{"formula": "Al-to-Sc ligand transfer on Al/Sc-terminated Al₃Sc(111) (Al(CH₃CH(CH₂)CH₃)3Br* + ScBr₂* → Al(CH₃CH(CH₂)CH₃)2Br* + Sc(CH₃CH(CH₂)CH₃)Br₂*)", "xc": "rev-vdW-DF2", "remark": "this method puts whole depositions too far uphill", "reaction energy relative to isolated adsorbed species, without coadsorbate interactions [eV]": -0.78}
{"formula": "clean (0001) surface of ruthenium", "case": "reaction AlMe3 → AlMe2* + Me* (AlMe3 = trimethylaluminium) at a full inhibitor layer of (dimethylamino)trimethylsilane (bound by SiMe3(NMe2) → SiC5H14N* + ½ H2; 1.9 per nm²), less one molecule per cell,, simulation cell cross-section 1.57 nm²", "xc": "r²SCAN+rVV10", "remark": "not checked against measurements", "reaction energy before product desorption, relative to the separated reactants [eV]": -2.27}
{"formula": "a-Al₂O₃ (7.2 OH/nm²)", "case": "reaction [C6H5N]H* + Mo(NMe2)4 → [C6H5N]Mo(NMe2)3* + HNMe2 (Mo(NMe2)4 = tetrakis(dimethylamido)molybdenum) at a full inhibitor layer of aniline (bound by aniline + OH* → C6H6N* + H2O; 4.5 per nm²), less one molecule per cell,, simulation cell cross-section 1.11 nm²", "xc": "rev-vdW-DF2//r²SCAN+rVV10", "remark": "not checked against measurements; one patch of a glass that a learned potential made; the separated products may be too high; the slab has a lower form", "ΔE_r for non-interacting reactants going to non-interacting products [eV]": 1.32}
{"formula": "NH₃* → NH₂* + H* on ethylbenzene-precovered Mo(110) (1.7 molecules/nm²)", "case": "1.75 nm² cell, PhEt: ethylbenzene", "xc": "RPBE//rev-vdW-DF2", "remark": "not checked against measurements; the search may have missed a lower arrangement of the layer", "reaction energy relative to isolated adsorbed species, without coadsorbate interactions [eV]": -0.73}